Calculated properties

monazite-type calcium selenate, electrons | r2SCAN + spin-orbit coupling | Seebeck coefficient at 600 K and a carrier concentration of 1e+18 cm⁻³ -509 μV K⁻¹ | Seebeck coefficient at 600 K and a carrier concentration of 1e+19 cm⁻³ -313 μV K⁻¹ | Seebeck coefficient at 600 K and a carrier concentration of 1e+20 cm⁻³ -136 μV K⁻¹